Simulation summary

pristine Cu(111), surface Cu atom (bonded to 9 Cu, and to C of the adsorbate; 0.1 Å above the adsorbate-free surface's top heavy atom; one of 3 alike) beside intact adsorbed ScCp3, surface coverage 1.14 nm⁻² / RPBE ΔSCF on r2SCAN+rVV10 geometries (remark: its lab check passed, but had no case like this; partly dissociated, with a bond stretched by over 18%) / Cu 2p3/2 core-level binding energy (CLBE, Fermi-level reference, aligned to one measured peak): 932.70 eV / Cu 2p3/2 BE shift from the substrate signal: -0.11 eV